Task: estimate the DFT (r2SCAN) result for Al4Si4AsP3 [Cm].
Answer: hole eff. mass (directional harmonic avg.) 0.284 mₑ, highest Γ-point phonon frequency of the simulation cell 493.7 cm^-1 and energy relative to the composition-weighted average of AlSiP and AlSiAs in their P3m1 forms 0.407 meV per atom

Q: What does BEEF-vdW give for cubic GdCu$_4$In intermetallic [F$\bar{4}$3m]?
A: The average volume per atom is 16.5 Å³ per atom.

Q: What does DD-RSH-CAM give for 2H delafossite AgAlO$_2$ (+2.25% axial strain along [1$\bar{1}$00] at fixed cross-section)?
A: The calculated smallest valence-to-conduction band gap at the same k-point is 4.705 eV.

Task: estimate the rSCAN result for cubic cobalt gallium germanide CoGaGe [F$\bar{4}$3m].
Answer: average volume per atom 14.5 Å³ per atom